Computed values

r2SCAN+rVV10 gives TaF₅ adsorbed on TiN(111) terminated by a NH monolayer that continues the N sublattice (coverage 1.08 per nm², intact) (remark: an idealized termination) a shortest Ta(adsorbate)-N(surface) bond length of 2.19 angstrom, a d_min(H···F) for N-H···F hydrogen bonds donated by the surface of 1.85 angstrom and a largest Ta-F bond length change, adsorbed minus free molecule of 0.077 angstrom.
rev-vdW-DF2 predicts that Ta(NH3)Cp(CO)4 adsorbed on N-terminated ε-TaN(10-11) has a shortest adsorbate-to-substrate Ta–N bond distance of 2.17 angstrom, a shortest bond from adsorbate Ta to surface Ta of 2.84 angstrom, a shortest adsorbate-to-substrate C–Ta bond distance of 2.21 angstrom, a shortest adsorbate-to-substrate O–Ta bond distance of 2.03 angstrom, a longest carbon-carbon bond length in the adsorbate of 1.47 angstrom and a longest tantalum-carbon bond length in the adsorbate of 2.41 angstrom.